First-principles data

## HfO2 (hafnium oxide) [#29], point defect V_Hf, lowest formation energy configuration for each q
r²SCAN results
remark: not checked against measurements
relaxation volume in charge state -2 with the Fermi level at the valence band maximum: 5.5 Å3
relaxation volume in charge state -2 with the Fermi level at the conduction band minimum: 2.0 Å3
dE_f/dε_∥ ((001) biaxial strain, tension positive, charge state -2, E_F = E_VBM): 18 meV/%
slope of defect formation energy vs. tensile strain, uniaxial stress along [100], charge -2, Fermi level at the valence band edge: 81 meV/%

## clean (110) surface of RuAl, C atom (in CO; bonded to O, and to 2 Ru of the surface) of reacted tricarbonyl(2,3-dimethylbutadiene)ruthenium (split into C8H10O2Ru (on Al and Ru) and CO (on Ru)), coverage 1.00 × 10¹⁴ cm⁻²
PBEsol ΔSCF on r²SCAN+rVV10 geometries results
remark: not checked against measurements; other products may be lower
C 1s XPS chemical shift vs. C bonded to O and Ru in the free Ru(dmbd)(CO)3 molecule, corrected by adding the bare surface's work function: -2.64 eV

## amorphous SiO2 surface bearing 4.1 OH groups per nm², reaction [C2H2N3]* + Ru(EtCp)2 → EtCp* + [C2H2N3]Ru(EtCp) (Ru(EtCp)2 = bis(ethylcyclopentadienyl)ruthenium) at a full inhibitor layer of 1,2,4-triazole (bound by triazole + OH* → C2H2N3* + H2O; 3.4 per nm²), less one molecule per cell,, A = 1.45 nm², P = 10 Pa
transition-state theory on r²SCAN+rVV10 results
remark: not checked against measurements; a higher saddle may lie on the way; from a constrained structure, not a true saddle; one patch of a glass that a learned potential made; the slab has a lower form; with estimated vibrations
log10 of the attempt frequency for reaction from the adsorbed state in s⁻¹ at 250 °C: 11.1
base-10 logarithm of the unimolecular rate constant from the adsorbed state in s⁻¹ at 250 °C: -24.0

## a single F adatom on bare cubic TaN(100), distorted
transition-state theory on rev-vdW-DF2 results
remark: the same calculation in r2SCAN+rVV10 missed its lab check on barriers; a soft, vacancy-free slab, unlike the real crystal
single-path hopping rate in the second most favorable direction at 25 °C: 3.3e-06 s⁻¹
single-path hopping rate in the second most favorable direction at 100 °C: 0.014 s⁻¹
single-path hopping rate in the second most favorable direction at 250 °C: 200 s⁻¹
single-path hopping rate in the second most favorable direction at 400 °C: 40000 s⁻¹